With HISS, we obtain for In₅N₂As₃ [Imm2, no. 44] a calculated bandgap of 0.00 eV.
Calculations on ordered AlP₀.₄As₀.₆ [I4̄m2, no. 119] with PBE0 yield a calculated bandgap of 2.77 eV.
With WC, we obtain for CoGaGe [P4/nmm, no. 129] a calculated bandgap of 0.00 eV.
Calculations on TaVPd2Al2 [P-4m2] with DFT (LDA) (remark: doubtful: the gap is so narrow that the bands may be crossed or inverted) yield a calculated bandgap of 0.02 eV.
With HISS+SOC, we obtain for Ba₄Li₃AgAs₄ [Imm2, no. 44] (in the Ba₄Li₃AgP₄ lattice) a calculated bandgap of 1.36 eV.
Calculations on WSCl₄ [P1̄, no. 2] (at 1 gigapascals) with HSE06+D3(BJ) yield a calculated bandgap of 2.67 eV.
Calculations on CuIn [P6₃/mmc, no. 194] (-3% [11̄00] uniaxial strain) with DFT (LDA) yield a calculated bandgap of 0.00 eV.
Calculations on Mg2Cu3Sb [P-3m1] with DFT-HSE06 yield a calculated bandgap of 0.00 eV.
With HISS+SOC, we obtain for Ge₃Pb₅ [R3m, no. 160] a calculated bandgap of 0.00 eV.
With DFT-HSE06, we obtain for YZrAs₂ [R3̄m, no. 166] (in the YZrP₂ lattice) a calculated bandgap of 0.00 eV.
With r2SCAN+D3(BJ), we obtain for ordered ZrTe₁.₇₅Se₀.₂₅ [P3m1, no. 156] a calculated bandgap of 0.00 eV.
Calculations on orthorhombic BaGeO₃ with DFT (LDA) yield a calculated bandgap of 3.62 eV.
Calculations on LuScZnIn [I4/mmm, no. 139] with HSE12s yield a calculated bandgap of 0.00 eV.
With HSEsol, we obtain for PrAuSn [P6₃mc, no. 186] a calculated bandgap of 0.00 eV.
With LAK, we obtain for ScInGa₂N₄ [P3m1, no. 156] a calculated bandgap of 1.68 eV.
Calculations on spinel CdIn2O4 [Fd-3m] (+2.4% biaxial strain in the (111) plane, other dimensions held) with DFT-HSE06 yield a calculated bandgap of 2.28 eV.